Q: What does r2SCAN+rVV10 shifted to the HSE06 gap give for LiInI4 (lithium tetraiodoindate) (P21/c)?
A: The energy at which direct absorption first reaches 1 per micrometre is 3.23 eV, the theoretical absorption onset energy minus bandgap is 0.04 eV, the energy at which direct absorption first reaches 10 per micrometre is 3.64 eV, the direct absorption coefficient at 589 nm is 0.00 per μm and the ideal solar cell efficiency for a 0.5 μm thick absorber with direct absorption only is 2.6 %.

Q: What does r2SCAN shifted to the HSE06 gap give for NaKS (Pnma)?
A: The energy at which direct absorption first reaches 1 per micrometre is 3.66 eV, the theoretical absorption onset energy minus bandgap is 0.05 eV, the energy at which direct absorption first reaches 10 per micrometre is 4.50 eV, the direct absorption coefficient at 589 nm is 0.00 per μm and the ideal solar cell efficiency for a 0.5 μm thick absorber with direct absorption only is 0.7 %.

Q: What does r2SCAN+rVV10 shifted to the HSE06 gap give for Na2KRb3Br6 (C2/m)?
A: The energy at which direct absorption first reaches 1 per micrometre is 5.41 eV, the theoretical absorption onset energy minus bandgap is 0.02 eV, the energy at which direct absorption first reaches 10 per micrometre is 6.18 eV, the direct absorption coefficient at 589 nm is 0.00 per μm and the ideal solar cell efficiency for a 0.5 μm thick absorber with direct absorption only is 0.0 %.

Task: estimate the r2SCAN+U shifted to the HSE06 gap result for VInLiCl6 (P-31c).
Answer: energy at which direct absorption first reaches 1 per micrometre 3.14 eV, theoretical absorption onset energy minus bandgap 0.21 eV, energy at which direct absorption first reaches 10 per micrometre 3.22 eV, direct absorption coefficient at 589 nm 0.00 per μm and ideal solar cell efficiency for a 0.5 μm thick absorber with direct absorption only 2.1 %

Q: What does r2SCAN+U shifted to the HSE06 gap give for Mn3KCs2F12 (C2/c)?
A: The energy at which direct absorption first reaches 1 per micrometre is 3.71 eV, the theoretical absorption onset energy minus bandgap is 0.00 eV, the energy at which direct absorption first reaches 10 per micrometre is 3.98 eV, the direct absorption coefficient at 589 nm is 0.00 per μm and the ideal solar cell efficiency for a 0.5 μm thick absorber with direct absorption only is 0.5 %.

Task: estimate the r2SCAN+rVV10 shifted to the HSE06 gap result for C6H12ClNO3 (P21).
Answer: energy at which direct absorption first reaches 1 per micrometre 6.34 eV, theoretical absorption onset energy minus bandgap 0.14 eV, energy at which direct absorption first reaches 10 per micrometre 6.75 eV, direct absorption coefficient at 589 nm 0.00 per μm and ideal solar cell efficiency for a 0.5 μm thick absorber with direct absorption only 0.0 %

Q: What does r2SCAN+rVV10 shifted to the HSE06 gap give for PbTlLiCl4 (P21/m)?
A: The energy at which direct absorption first reaches 1 per micrometre is 4.62 eV, the theoretical absorption onset energy minus bandgap is 0.13 eV, the energy at which direct absorption first reaches 10 per micrometre is 4.90 eV, the direct absorption coefficient at 589 nm is 0.00 per μm and the ideal solar cell efficiency for a 0.5 μm thick absorber with direct absorption only is 0.0 %.

Task: estimate the r2SCAN shifted to the HSE06 gap result for Au2MgF8 (I-4).
Answer: energy at which direct absorption first reaches 1 per micrometre 4.46 eV, theoretical absorption onset energy minus bandgap 0.09 eV, energy at which direct absorption first reaches 10 per micrometre 4.80 eV, direct absorption coefficient at 589 nm 0.00 per μm and ideal solar cell efficiency for a 0.5 μm thick absorber with direct absorption only 0.0 %

Task: estimate the r2SCAN shifted to the HSE06 gap result for Ca2LaTaO6 (C2/m).
Answer: energy at which direct absorption first reaches 1 per micrometre 5.37 eV, theoretical absorption onset energy minus bandgap 0.43 eV, energy at which direct absorption first reaches 10 per micrometre 5.87 eV, direct absorption coefficient at 589 nm 0.00 per μm and ideal solar cell efficiency for a 0.5 μm thick absorber with direct absorption only 0.0 %

Task: estimate the r2SCAN+U shifted to the HSE06 gap result for SmCoO3 (samarium cobaltite) (Pnma) (remark: 4f levels left out).
Answer: energy at which direct absorption first reaches 1 per micrometre 3.11 eV, theoretical absorption onset energy minus bandgap 0.09 eV, energy at which direct absorption first reaches 10 per micrometre 3.33 eV, direct absorption coefficient at 589 nm 0.00 per μm and ideal solar cell efficiency for a 0.5 μm thick absorber with direct absorption only 3.5 %

Task: estimate the r2SCAN shifted to the HSE06 gap result for Zr4O5N2 (P1).
Answer: energy at which direct absorption first reaches 1 per micrometre 3.96 eV, theoretical absorption onset energy minus bandgap 0.55 eV, energy at which direct absorption first reaches 10 per micrometre 4.33 eV, direct absorption coefficient at 589 nm 0.00 per μm and ideal solar cell efficiency for a 0.5 μm thick absorber with direct absorption only 0.1 %

Q: What does r2SCAN shifted to the HSE06 gap give for MgZnTe2O6 (C2/c)?
A: The energy at which direct absorption first reaches 1 per micrometre is 4.06 eV, the theoretical absorption onset energy minus bandgap is 0.02 eV, the energy at which direct absorption first reaches 10 per micrometre is 4.29 eV, the direct absorption coefficient at 589 nm is 0.00 per μm and the ideal solar cell efficiency for a 0.5 μm thick absorber with direct absorption only is 0.0 %.

Q: What does r2SCAN+rVV10 shifted to the HSE06 gap give for KNa2AsS4 (I-42m)?
A: The energy at which direct absorption first reaches 1 per micrometre is 3.84 eV, the theoretical absorption onset energy minus bandgap is 0.72 eV, the energy at which direct absorption first reaches 10 per micrometre is 4.33 eV, the direct absorption coefficient at 589 nm is 0.00 per μm and the ideal solar cell efficiency for a 0.5 μm thick absorber with direct absorption only is 0.6 %.

Q: What does r2SCAN+rVV10 shifted to the HSE06 gap give for HgRb3Cl5 (I4/mcm)?
A: The energy at which direct absorption first reaches 1 per micrometre is 4.00 eV, the theoretical absorption onset energy minus bandgap is 0.09 eV, the energy at which direct absorption first reaches 10 per micrometre is 4.49 eV, the direct absorption coefficient at 589 nm is 0.00 per μm and the ideal solar cell efficiency for a 0.5 μm thick absorber with direct absorption only is 0.0 %.

Q: What does r2SCAN shifted to the HSE06 gap give for SrAg2HfF8 (Pmmm)?
A: The energy at which direct absorption first reaches 1 per micrometre is 5.74 eV, the theoretical absorption onset energy minus bandgap is 1.28 eV, the energy at which direct absorption first reaches 10 per micrometre is 6.45 eV, the direct absorption coefficient at 589 nm is 0.00 per μm and the ideal solar cell efficiency for a 0.5 μm thick absorber with direct absorption only is 0.0 %.

Q: What does r2SCAN+rVV10 shifted to the HSE06 gap give for C4H8Cl3MnN (Cmc21)?
A: The energy at which direct absorption first reaches 1 per micrometre is 5.37 eV, the theoretical absorption onset energy minus bandgap is 0.01 eV, the energy at which direct absorption first reaches 10 per micrometre is 5.53 eV, the direct absorption coefficient at 589 nm is 0.00 per μm and the ideal solar cell efficiency for a 0.5 μm thick absorber with direct absorption only is 0.0 %.